Computed values

Formula & Case & Theory & Remark & Bond length Ru-H [Å] & Shortest bond length Ru-O [Å] & Longest bond length Ru-O [Å] & Shortest bond length Ru-Si (to the surface) [Å] & Longest bond length Ru-Si (to the surface) [Å] & Height above the adsorbate-free surface's top heavy atom [Å] \\
\hline
Si(110), with one H on each top Si atom & Ru atom (in HO4Ru; bonded to H and 4 O, and to 2 Si of the surface) of reacted RuO4 (split into HO3Ru (with H from the slab, on Si) and O (on Si)), coverage 0.80 per nm² & r²SCAN+rVV10 & other products may be lower & 1.54 & 1.99 & 2.46 & 2.41 & 2.43 & 0.1 \\